DFT results

Compound & Symmetry & System & Method & Remark & Result \\
\hline
α-quartz SiO2 & P3_221, #154 & Hf incorporated on the Si sublattice next to an O self-interstitial, charge -1, spin 1/2, about C1 symmetry, nucleus: O with 1 Si at 1.79 Å, 1 Hf at 2.04 Å and 1 O at 2.05 Å, part of the defect and with the most spin & r²SCAN on HSE06 geometries & in a test radical the isotropic part was over 25% off the all-electron value & isotropic ¹⁷O hyperfine coupling a -64.0 MHz; axial ¹⁷O hyperfine coupling b (A∥ = a + 2b) -93.3 MHz \\
monoclinic HfO2 & P21/c & Al on Hf's site next to interstitial F, charge -1, spin 1/2, about C1 symmetry, nucleus: O with 1 O at 2.07 Å, 3 Hf at 2.19 to 2.24 Å and 1 F at 2.36 Å, part of the defect and with the most spin & PBEsol on HSE06 geometries & this charge is never the stable one & isotropic ¹⁷O hyperfine coupling a -36.2 MHz; axial ¹⁷O hyperfine coupling b (A∥ = a + 2b) -83.6 MHz; quadrupole coupling eQVzz/h of ¹⁷O -7.41 MHz; net spin on the atom (in its Voronoi cell) 0.534 electrons \\